Calculations on Ge5SiN8 (#166) (-1.2% axial strain in the [1-100] direction) with HSE06@PBE yield a computed band gap of 3.3 eV.
In the lab, ZrSiO4 (zircon, I41/amd) at ambient pressure shows a density of 4.68 g/cm³ (theoretical density). With r²SCAN, we obtain for ZrSiO4 (zirconium(IV) silicate) (#46) (under 3 GPa pressure) a lattice constant a of 5.578 Å, a lattice constant b of 10.38 Å, a lattice constant c of 7.773 Å, a density of 2.706 g/cm³, a mean distance to the nearest neighbour of 1.719 Å and a mean distance from the Zr site to its 4 nearest neighbours of 1.939 Å.
With GGA-PBE, we obtain for SnZn2Hg (#216) (under 3 GPa pressure) a volume of 20 Å³/atom.
With MACE-MPA-0+D3(BJ) (machine-learned potential), we obtain for TiCe2O6 (#164) a lowest optical phonon at the zone centre (negative if imaginary) of -149.2 cm⁻¹.
Calculations on CoFeSeTe (#25) with RPBE yield a density of states within about 0.2 eV of the Fermi level of 0.524 states/eV per atom and a mean Fermi velocity of 3.308 10⁵ m/s.
With SCAN, we obtain for In4Au (#68) ((010) in-plane biaxial strain of +2%, no out-of-plane cell relaxation) a computed band gap of 0.0 eV.
With PET-OMAD-S (machine-learned potential), we obtain for Cd2SSe (#8) a volume of 26 Å³/atom.
Calculations on Ti2BaSrO6 (#123) ((001) plane strained biaxially by -2%) with rigid-ion Morse (force field) yield an energy relative to the unstrained cell of 7.653 meV/atom and a mean in-plane stress, positive in tension of -5.101 GPa.
Calculations on ZrHfGe2O8 (#119) ((001) plane strained biaxially by -1.5%) with WC yield a computed smallest direct gap of 4.258 eV.
With optB88-vdW, we obtain for PtS (P42/mmc) (+1% biaxial strain in the (001) plane) (remark: without LO-TO splitting) a highest zone-center phonon frequency of 458 cm-1.
With optB88-vdW, we obtain for Pd2LaSb2 (#129) ((100) plane strained biaxially by -1%) a volume of 24 Å³/atom.
With GGA-PBEsol, we obtain for cubic FeBaO3 (#221) ((001) plane strained biaxially by +1%) a density of states within about 0.2 eV of the Fermi level of 0.216 states/eV per atom, a spin polarisation near the Fermi level of -14.09 %, a largest spin moment on one atom of 2.742 μB, an energy relative to the unstrained cell of 2.062 meV/atom and a mean in-plane stress, positive in tension of 2.658 GPa.